rev-vdW-DF2 gives CH3CNCH3 adsorbed on the (010) surface of NiSi with mixed Ni/Si termination (lattice parameters b < a < c) (remark: this method missed its lab check) an E_form (ref. CH4(g), NH3(g), H2(g)) of 1.69 eV. DD-PBE0 predicts that interstitial O in amorphous In-Ga-Zn oxide (In:Ga:Zn = 1:1:2) (at a site where it rests at charge 0 as a peroxide ion, with O bonded to Ga at 1.89 Å, Ga at 1.97 Å, and O bonded to Zn at 2.10 Å, In at 2.14 Å, Fermi level at the conduction band minimum, against ½O2) (remark: a learned potential made the glass; not checked against measurements, and a related check on crystals missed; one site in one model; includes a lasting rearrangement of the glass) has a charged-state formation energy (q = -2) of -2.27 eV. r2SCAN meta-GGA gives interstitial Fe near the interface of SiO2 on Si(001) (model 2) (1.5 Å into the Si from interface 1, bonded to 4 O at charge +2, bonded to 6 Si at charge -2, Fermi level at the VBM of Si, against bcc Fe) (remark: one site in one model; includes a wider rearrangement of the stack; the defect moves or rebonds away from this site; not checked against measurements) a ΔH_f (q = 0) of 2.10 eV. r2SCAN meta-GGA gives a vacant O site near the interface of orthorhombic-phase HfO2(100) on amorphous SiO2 (0.3 Å into the orthorhombic HfO2 from interface 2, at a site bonded to 2 Hf + 1 Si, Fermi level at the VBM of orthorhombic HfO2, against O2 molecules) (remark: one site in one model; not checked against measurements) a ΔH_f (q = 0) of 5.80 eV, a ΔH_f (q = -1) of 10.15 eV and a ΔH_f (q = -2) of 14.86 eV. HSE06 hybrid DFT predicts that Zn replacing Hf near the interface of an amorphous HfO2 layer on amorphous InGaZnO4 (located 2.6 Å from interface 2 within amorphous HfO2, 6 O nearest neighbours, E_F at VBM(a-InGaZnO4), μ referenced to hcp Zn, hcp Hf) (remark: one site in one model; a hybrid's energy for a metal is a doubtful reference; not checked against measurements) has a ΔH_f (q = -1) of 10.97 eV and a ΔH_f (q = -2) of 12.41 eV. rev-vdW-DF2 predicts that CH3CH2C(O)CHCCCH/Ir(100) (remark: this method missed its lab check) has an E_form (ref. CH4(g), H2O(g), H2(g)) of 5.99 eV. HSE06 hybrid DFT predicts that a Ge vacancy near the interface of SiO2 on Si0.5Ge0.5(001) strained to Si (9.1 Å into the Si0.5Ge0.5 from interface 2, at a site bonded to 2 Ge + 2 Si, Fermi level at the VBM of Si0.5Ge0.5, against Ge) (remark: one site in one model; not checked against measurements) has a ΔH_f (q = +1) of 3.80 eV, a ΔH_f (q = 0) of 3.45 eV, a ΔH_f (q = -3) of 5.10 eV and a ΔH_f (q = -4) of 6.40 eV. HSE06 hybrid DFT gives Ga on Si's site near the interface of SiO2 on the polar faces of GaN (5.7 Å into the amorphous SiO2 from interface 2, the N face, (000-1), of GaN against SiO2, at a site bonded to 4 O, Fermi level at the VBM of GaN, against α-Ga and Si) (remark: one site in one model; a hybrid's energy for a metal is a doubtful reference; not checked against measurements) a ΔH_f (q = 0) of 5.78 eV and a ΔH_f (q = -1) of 6.36 eV. r2SCAN meta-GGA gives Si interstitial near the SiO2/Si3N4 interface (6.6 Å into the amorphous Si3N4 from interface 2, bonded to 4 N at charge +4, bonded to 1 H + 2 N + 1 Si at charge -2, Fermi level at the VBM of amorphous Si3N4, against Si) (remark: one site in one model; includes a wider rearrangement of the stack; the defect moves or rebonds away from this site; not converged with the cell's size; its depth differs with its charge; not checked against measurements) a ΔH_f (q = -2) of 5.21 eV. RPBE//rev-vdW-DF2 predicts that NH2NH adsorbed on the (0001) surface of ruthenium precovered with 2.9 tmm per nm² (1.02 nm² cell, tmm: trimethylenemethane) (remark: the same calculation in rev-vdW-DF2 missed its lab check on clean surfaces) has a formation energy ΔE_f with respect to gaseous NH3 and H2 of 2.52 eV and an adsorption energy difference from the bare surface (positive if weaker) of 1.43 eV. rev-vdW-DF2 predicts that Hf(NH2)(HI)I adsorbed on Hf/N-terminated HfN(100) (remark: this method missed its lab check; some starts fell apart, so it may be short-lived) has an energy of formation from Hf(s), HI(g), NH3(g) and H2(g) of -3.74 eV. r2SCAN+rVV10//rev-vdW-DF2 gives Ni(CH3)Cl on the Al-terminated (100) surface of NiAl (remark: the same calculation in rev-vdW-DF2 missed its lab check) an energy of formation from Ni(s), CH4(g), HCl(g) and H2(g) of -2.45 eV. r2SCAN+rVV10//rev-vdW-DF2 gives the C2H5 adsorbate on the Mo(110) slab with a pre-existing adlayer of 2.3 Cp rings/nm² (A = 1.75 nm²) (remark: the same calculation in rev-vdW-DF2 missed its lab check on clean surfaces) a formation energy ΔE_f with respect to gaseous CH4 and H2 of 0.52 eV. HISS predicts that a Ga vacancy near the interface of Al2O3 on Ga-terminated GaAs(001) (6.1 Å into the GaAs from interface 1, the upper cation-terminated (001) face of GaAs against Al2O3, at a site bonded to 4 As, Fermi level at the VBM of GaAs, against α-Ga) (remark: one site in one model; not converged with the cell's size; a broken-symmetry spin state; a hybrid's energy for a metal is a doubtful reference; not checked against measurements) has a ΔH_f (q = -1) of 4.94 eV. DD-PBE0 predicts that a single H₂O (molecular or dissociated into 2 OH) in a-InZnO (In:Zn = 2:1) (mean over sites next to voids, E_F = E_CBM, referenced to gas-phase water) (remark: a learned potential made the glass; not checked against measurements, and a related check on crystals missed; without dispersion) has a formation energy in the 0 charge state, as two OH of -1.16 eV and an E_f for the molecularly incorporated configuration, charge 0 of -0.53 eV. rev-vdW-DF2 predicts that SiFI2 adsorbed on silicon-terminated ZrSi2(021) (lattice axes c < a < b) (remark: this method missed its lab check) has a formation energy w.r.t. HF(g) + SiH4(g) + HI(g) + H2(g) of -3.82 eV. optB88-vdW//rev-vdW-DF2 gives CH3O on Al-terminated D0₂₃-ZrAl3(110) (remark: the same calculation in rev-vdW-DF2 missed its lab check) an E_form (ref. CH4(g), H2O(g), H2(g)) of -0.77 eV. optB88-vdW//rev-vdW-DF2 gives Ni(CH3C(CH2)CH3)Cl adsorbed on Al-terminated Ni2Al3(10-11) (remark: the same calculation in rev-vdW-DF2 missed its lab check; some starts fell apart, so it may be short-lived) an energy of formation from Ni(s), CH4(g), HCl(g) and H2(g) of -0.20 eV. r2SCAN meta-GGA predicts that Mg replacing Ga near the interface of an amorphous Al2O3 layer on amorphous InGa3Zn2O8 (0.3 Å into the amorphous InGa3Zn2O8 from interface 1, at a site bonded to 4 O, Fermi level at the VBM of amorphous InGa3Zn2O8, against hcp Mg and α-Ga) (remark: one site in one model; not checked against measurements) has a ΔH_f (q = 0) of 0.35 eV and a ΔH_f (q = -1) of 0.65 eV. r2SCAN+rVV10//rev-vdW-DF2 gives SiCl3/Si-terminated NiSi2(111) with an Cl precoverage of 5.2 nm⁻² (A = 1.15 nm²) (remark: the same calculation in rev-vdW-DF2 missed its lab check on clean surfaces) an E_form (ref. HCl(g), SiH4(g), H2(g)) of -3.00 eV and an adsorption energy difference from the bare surface (positive if weaker) of 0.50 eV. optB88-vdW//rev-vdW-DF2 gives BH2 adsorbed at Rh(111) with 2.5 nm⁻² of pre-adsorbed Me-amd (1.57 nm² cell, Me-amd: N,N'-dimethylacetamidinate) (remark: the same calculation in rev-vdW-DF2 missed its lab check on clean surfaces) a formation energy ΔE_f with respect to gaseous BH3 and H2 of -2.15 eV. rev-vdW-DF2 gives SiH2CH3 adsorbed on Si-terminated NbSi2(10-12) precovered with 7.8 CH3O per nm² (1.53 nm² cell) (remark: this method missed its lab check on clean surfaces; the surface itself rearranges; an adsorbed state may be short-lived) an E_form (ref. CH4(g), SiH4(g), H2(g)) of 0.56 eV and an adsorption energy difference from the bare surface (positive if weaker) of 1.41 eV. optB88-vdW//rev-vdW-DF2 gives SiH3SiHSiH3 adsorbed on Si-terminated PtSi(011) (axes b < a < c) precovered with 3.8 CH3 per nm² (A = 1.58 nm²) (remark: the same calculation in rev-vdW-DF2 missed its lab check on clean surfaces) a formation energy ΔE_f with respect to gaseous SiH4 and H2 of -1.13 eV and an adsorption energy difference from the bare surface (positive if weaker) of 0.06 eV. HSE06 (relaxed in HSE06) gives self-trapped holes (a peroxide at charge +2) in amorphous Ga-Zn oxide (Ga:Zn = 5:1) (mean over sites at the top of the valence band, Fermi level at the conduction band minimum, against the perfect film) (remark: a learned potential made the glass; not checked against measurements, and a related check on crystals missed) a charged-state formation energy (q = +2) of 5.14 eV and a charged-state formation energy (q = +1) of 2.86 eV.